Simulation summary

Rb3NaBr4 [Cmmm] / r2SCAN+rVV10 / volume: 36.6 Å^3/atom
LaPt4B [P6/mmm] / r2SCAN / width of the hyperbolic region: 0.00 eV / avg. Im ε_inter for λ from 800 to 2500 nm: 38
MgAg4Ga4 [C2/m] / r2SCAN / Ag 4d projected DOS at the Fermi level (states/eV per Ag atom): 0.067 / Ga 4s projected DOS at the Fermi level (states/eV per Ga atom): 0.12 / Ga 4p projected DOS at the Fermi level (states/eV per Ga atom): 0.41
Mn3Pd12Ag [P4/mmm] / r2SCAN / shear modulus: 53.0 GPa / elastic modulus: 143 GPa / lateral contraction ratio ν: 0.35 / crystal density: 10.7 g cm⁻³ / B: 161 GPa / universal anisotropy: 1.3
PdAu2 [R-3m] / r2SCAN / plasma frequency ωp: 6.47 eV / root-mean-square Fermi velocity: 7.99 ×10⁵ m/s / interconnect figure of merit ρλ: 10.2 ×10⁻¹⁶ Ω m² / lowest plasma frequency ωp: 6.27 eV / maximum Drude plasma frequency: 6.57 eV / product of resistivity and electron mean free path along the most favourable axis: 9.36 ×10⁻¹⁶ Ω m²
ScTiAg4 [P4/mmm] / r2SCAN (remark: metallic, and in good metals electrons carry most of the heat) / K/G: 3.36 / longitudinal sound velocity vL: 4.30 km/s / transverse sound velocity: 1.99 km/s / average elastic wave velocity vm: 2.24 km/s / Debye temperature TD: 256 K / κ_min: 0.68 W m-1 K-1
ZrRh2Zn [P4/mmm] / r2SCAN / free-carrier plasma energy without interband screening: 3.06 eV / lowest principal unscreened plasma frequency: 2.77 eV / energy of the lowest plasmon mode: 12.46 eV / fraction of incident sunlight absorbed by an opaque specimen: 46 % / light transmittance τv of a 10 nm layer: 24 % / width of the hyperbolic region: 0.00 eV
BaIn3Bi4 [C2/m] / r2SCAN+rVV10 / imaginary part of the interband dielectric function at 0.5 eV: 87 / imaginary part of the interband dielectric function at 0.75 eV: 63 / imaginary part of the interband dielectric function at 1 eV: 45 / imaginary part of the interband dielectric function at 1.25 eV: 44 / imaginary part of the interband dielectric function at 1.5 eV: 36 / imaginary part of the interband dielectric function at 2 eV: 25
BaMg2Ag [R3m] / r2SCAN / width of the hyperbolic region: 0.00 eV / avg. Im ε_inter for λ from 800 to 2500 nm: 29
FeNi2Zn [I4/mmm] / r2SCAN / elastic stiffness C11: 247 GPa / elastic stiffness C12: 126 GPa / elastic stiffness C13: 166 GPa / elastic stiffness C33: 240 GPa / elastic stiffness C44: 125 GPa / elastic stiffness C66: 109 GPa
NiIr6Ga5 [Immm] / r2SCAN / Ir–Ga nearest-neighbor distance: 2.57 Å / Ni–Ir nearest-neighbor distance: 2.61 Å
Au9Ga2Bi [P6/mmm] / r2SCAN / imaginary part of the interband dielectric function at 0.5 eV: 87 / imaginary part of the interband dielectric function at 0.75 eV: 69 / imaginary part of the interband dielectric function at 1 eV: 49 / imaginary part of the interband dielectric function at 1.25 eV: 44 / imaginary part of the interband dielectric function at 1.5 eV: 41 / imaginary part of the interband dielectric function at 2 eV: 20
La4CuN [Pmmn] / r2SCAN / volume: 29.7 Å^3/atom
CuAu2Te4 [C2/m] / r2SCAN / mean Bader charge on copper atoms: 0.31 e / mean Bader charge on gold atoms: -0.26 e / mean Bader charge on tellurium atoms: 0.05 e
Na2CrSb2S6 [C2/m] / r2SCAN / mean Bader charge on sodium atoms: 0.86 e / mean Bader charge on chromium atoms: 1.43 e / mean Bader charge on antimony atoms: 1.37 e / mean Bader charge on sulfur atoms: -0.98 e
Sr2AuZnSn2 [P-6m2] / r2SCAN (remark: metallic, and in good metals electrons carry most of the heat) / K/G: 1.82 / longitudinal sound velocity vL: 3.49 km/s / transverse sound velocity: 1.97 km/s / average elastic wave velocity vm: 2.19 km/s / Debye temperature TD: 212 K / κ_min: 0.44 W m-1 K-1
Cd(SeH)Br [C2/m] / r2SCAN+rVV10 shifted to the HSE06 gap / 589 nm refractive index along an indicatrix axis inclined at 6° to a: 1.98 / refractive index at 589 nm for light polarized nearly perpendicular to the ab plane: 2.10 / b-axis refractive index at 589 nm: 2.13
Cs3VOF5 [I4mm] / r2SCAN+U / V–O nearest-neighbor distance: 1.65 Å / V–F nearest-neighbor distance: 1.94 Å / Cs–F nearest-neighbor distance: 2.77 Å
InTe5 [Cm] / r2SCAN+rVV10 / small-sphere absorption in water over the 400–700 nm range: 9.9 μm²/μm³ / small-sphere absorption in water over the 700–1350 nm range: 2.4 μm²/μm³
LBO (LiB3O5) / r2SCAN shifted to the HSE06 gap / refractive index extrapolated to infinite wavelength: 1.59 / optical permittivity ε_opt: 2.53 / refractive index n (λ = 589 nm): 1.60 / long-wavelength refractive-index anisotropy: 0.041 / optical birefringence at 589 nm: 0.043 / Abbe number (νd): 88; vs experiment: refractive index = 1.6 (single crystal), size of the birefringence = 0.04 (single crystal)
Ba2IrGa6 [P-3m1] / r2SCAN / average atomic basin volume of barium from Bader analysis: 27.0 Å3 / average atomic basin volume of iridium from Bader analysis: 26.4 Å3 / average atomic basin volume of gallium from Bader analysis: 22.4 Å3
BaSrGeS4 [P21/m] / r2SCAN+rVV10 shifted to the HSE06 gap / b-axis refractive index at 589 nm: 2.25 / refractive index at 589 nm for light polarized almost perpendicular to the bc plane: 2.26 / refractive index (589 nm, 9° from c): 2.30
MgPt2Al9 [I41/amd] / r2SCAN / width of the hyperbolic region: 0.00 eV / avg. Im ε_inter for λ from 800 to 2500 nm: 70
RbBBr4 [Pmn21] / r2SCAN+rVV10 / me*[010]: 0.67 m0 / conduction-band effective mass along a: 2.0 m0 / electron effective mass along c: 3.9 m0
SrFe2O4 [P21/m] / r2SCAN+U shifted to the HSE06 gap / optical absorption edge at 1 μm⁻¹ (direct transitions only): 3.44 eV / calculated onset energy in excess of the band gap Eg: 0.52 eV / optical absorption edge at 10 μm⁻¹ (direct transitions only): 3.75 eV / α_direct at λ = 589 nm: 0.00 per μm / limiting efficiency of a 0.5-micrometre-thick solar cell based on the direct absorption spectrum: 2.2 %
Pd6Zn5Sb [Cmmm] / r2SCAN / Sb 5p orbital occupancy per atom: 3.7 / occupied Sb 5p band center relative to the Fermi level: -4.41 eV
C2H7N [P21/c] / r2SCAN+rVV10 (remark: elastically unstable) / elastic stiffness C44: 8.4 GPa / elastic stiffness C55: 7.5 GPa / elastic stiffness C66: 0.9 GPa / elastic stiffness C15: 0.6 GPa / elastic stiffness C25: -4.3 GPa / elastic stiffness C35: 0.5 GPa
Zr4NiGa3 [Pmm2] / r2SCAN / elastic stiffness C44: 59.9 GPa / elastic stiffness C55: 65.4 GPa / elastic stiffness C66: 118 GPa
CrMnCuAu [I-4m2] / r2SCAN / modulus of the Cr atomic spin moment with SO coupling: 3.52 μB / modulus of the Mn atomic spin moment with SO coupling: 3.94 μB / total spin magnetization with SOC: 0.19 μB per formula unit
Cs4AuHF2 [P2/m] / r2SCAN+rVV10 shifted to the HSE06 gap / optical absorption edge at 1 μm⁻¹ (direct transitions only): 3.46 eV / calculated onset energy in excess of the band gap Eg: 0.33 eV / optical absorption edge at 10 μm⁻¹ (direct transitions only): 3.97 eV / α_direct at λ = 589 nm: 0.00 per μm / limiting efficiency of a 0.5-micrometre-thick solar cell based on the direct absorption spectrum: 1.7 %
Y3Ag4 [I4/mmm] / r2SCAN / mean Bader charge on yttrium atoms: 1.34 e / mean Bader charge on silver atoms: -0.95 e
HoCuAl [P-62m] / r2SCAN / Cu–Al nearest-neighbor distance: 2.57 Å / Ho–Cu nearest-neighbor distance: 2.89 Å